First-principles data

formula & space group & functional & Θ$_D$ (elastic) [K] \\
\hline
In3BAl2Sb6 & Pmm2 & SevenNet-0 (machine-learned potential) & 163.3 \\